Simulation summary

At the PBE+D3(BJ) level, trigonal TaWSe2S2 [P3m1, No. 156] shows a formation energy of -0.85 eV atom⁻¹.
At the MS2 level, trigonal TiSn2SSe5 [P3m1, No. 156] (remark: doubtful: it includes the strain energy of another functional's geometry) shows a formation energy of -0.66 eV atom⁻¹.
According to TPSS, hexagonal ordered Si0.5Ge0.5 [P63/mmc, No. 194] (remark: doubtful: it includes the strain energy of another functional's geometry) has a formation energy of 0.35 eV atom⁻¹.
According to PBE, orthorhombic ZrWSi4 [F222, No. 22] (remark: doubtful: it includes the strain energy of another functional's geometry) has a formation energy of -0.37 eV atom⁻¹.
According to PBEsol, tetragonal NbZr2TiO8 [I-4, No. 82] has a formation energy of -3.18 eV atom⁻¹.
According to MACE-MPA-0 (machine-learned potential), orthorhombic In2CO [Imma, No. 74] has a formation energy of 0.01 eV atom⁻¹.
According to rev-vdW-DF2, orthorhombic AlB7N8 [Pmm2, No. 25] has a formation energy of -1.09 eV atom⁻¹.
At the MACE-MPA-0 (machine-learned potential) level, La2YScO6 [Amm2] shows a formation energy of -3.62 eV atom⁻¹.
According to LDA, Fe5PtNi4 [P4/mmm] (remark: doubtful: it includes the strain energy of another functional's geometry) has a formation energy of 0.00 eV atom⁻¹.
According to rSCAN, Mg2CdGe3O6 [Cm] (remark: doubtful: it includes the strain energy of another functional's geometry) has a formation energy of -1.73 eV atom⁻¹.
At the PBEsol level, trigonal VNbC [P3m1, No. 156] shows a formation energy of -0.48 eV atom⁻¹.
According to PBE+D3(BJ), trigonal Cu2SbBr [P3m1, No. 156] has a formation energy of 0.03 eV atom⁻¹.